Computed values

Compound  Symmetry  Theory  Result  measured
SnSb₂Se₃S  Pmc2₁  r2SCAN+rVV10  formation energy -0.34 eV/atom  -
CaPb₂SnPo₂Te₂  Pmmm  r2SCAN+rVV10  shear modulus 25 GPa; Young's modulus 63 GPa  -
ordered Mg₀.₅Zn₀.₅Sb  P4/nmm  r2SCAN+rVV10  volume 32.2 Å³/atom  -
Zr₃Mn₂GaN  Fd3̄m  DFT (r2SCAN)  density 6.86 g/cm³; energy above competing phases 16 meV/atom; cohesive energy 5.28 eV/atom; states at Fermi level 0.46 per eV per atom  -
Ag₃Ge₂  Imma  DFT (r2SCAN)  formation energy 0.02 eV/atom  -
YZrIrO6  Pca21  DFT (r2SCAN)  density 7.04 g/cm³; energy above competing phases 45 meV/atom; cohesive energy 6.40 eV/atom  -
Hf₃O₄H₄  C2/m  DFT (r2SCAN)  formation energy -2.15 eV/atom  -
YZr₄O₃N₃I₄  Pmm2  r2SCAN+rVV10  net magnetic moment 0.00 μB/atom  -
LaRh  P6₃/mmc  the learned potential PET-MAD, at its own relaxed structure and not DFT's  volume in a learned potential, at its own relaxed structure 24.21 Å³ per atom; formation energy in a learned potential, at its own relaxed structures -0.793 eV per atom; energy above rivals in a learned potential, at its own relaxed structures -63 meV per atom  LaRh (Cmcm): formation enthalpy = -113 kJ/mol (298 K, high temperature calorimetry)
Ti₆Ge₅  Ibam  DFT (r2SCAN)  shear modulus 93 GPa; Young's modulus 227 GPa  -
BaInNb2N5  P212121  DFT (r2SCAN)  formation energy -0.87 eV/atom  -
MnCoGa₆  Cmmm  DFT (r2SCAN)  volume 15.9 Å³/atom  -